Computed values

## Al2TaNbO8 (Cm), neutral O vacancy (site 6 of 8), 36-atom cell, from the pure elements
PBEsol results
E_form: 6.68 eV

## tetragonal VBa3O5 (I4/mcm), neutral barium self-interstitial, 36-atom host supercell, chemical potentials taken from the elemental phases
optPBE-vdW results
remark: doubtful: it includes the strain energy of another functional's geometry
E_form: 4.94 eV

## tetragonal CuTiSb (I4/mmm), neutral copper vacancy defect, 30-atom host supercell, chemical potentials taken from the elemental phases
r²SCAN results
E_form: 0.23 eV

## tetragonal Sn2MoNb5 (P-4m2), neutral niobium vacancy defect (site 1 of 2), 32-atom host supercell, chemical potentials taken from the elemental phases
r²SCAN results
E_form: 2.77 eV

## hexagonal Ni3Pt3Mo (P63/m), neutral molybdenum vacancy defect, 28-atom host supercell, chemical potentials taken from the elemental phases
optPBE-vdW results
remark: doubtful: it includes the strain energy of another functional's geometry
E_form: 1.80 eV

## tetragonal Ga2SSe2 (I41md), neutral sulfur-on-selenium antisite, 50-atom host supercell, chemical potentials taken from the elemental phases
r2SCAN+rVV10 results
E_form: -0.35 eV

## orthorhombic Al12MoW2Ti (Pmm2), neutral molybdenum-on-tungsten antisite (site 2 of 2), 32-atom host supercell, chemical potentials taken from the elemental phases
HSE06 results
remark: doubtful: it includes the strain energy of another functional's geometry
E_form: -0.80 eV

## trigonal CrSrLiF6 (P312), neutral fluorine self-interstitial, 27-atom host supercell, chemical potentials taken from the elemental phases
HSE06 results
remark: doubtful: it includes the strain energy of another functional's geometry
E_form: 0.25 eV

## trigonal B6PAs3Sb2 (P3m1), neutral phosphorus vacancy defect, 48-atom host supercell, chemical potentials taken from the elemental phases
r2SCAN+D4 results
remark: doubtful: it includes the strain energy of another functional's geometry
E_form: 3.99 eV

## orthorhombic ZnFe14Mn (Cmmm), neutral iron vacancy defect (site 4 of 6), 32-atom host supercell, chemical potentials taken from the elemental phases
r²SCAN results
remark: doubtful: the cell may not be fully relaxed
E_form: 2.22 eV

## tetragonal AuPd4Ba2Sb3 (P-4m2), neutral palladium vacancy defect (site 1 of 3), 30-atom host supercell, chemical potentials taken from the elemental phases
PET-MAD-S 1.6 (machine-learned potential) results
E_form: 1.06 eV

## rhombohedral Ni3PtO6 (R3), neutral oxygen vacancy defect (site 2 of 2), 40-atom host supercell, chemical potentials taken from the elemental phases
r2SCAN+rVV10 results
remark: doubtful: it includes the strain energy of another functional's geometry
E_form: 2.92 eV